Simulation summary

According to r2SCAN+rVV10, a single Ge atom adsorbed on monolayer MoTe2 (remark: functionals disagree on its spin) has an adatom–Te bond length (shortest) at the most stable site of 2.62 angstrom, a height above the topmost atom of the clean surface at the most stable adsorption site of 2.53 angstrom, a net atomic charge from Bader analysis at the most stable site of 0.06 e and an absolute value of the Hirshfeld-projected spin moment on the adatom, most stable site of 1.36 μB.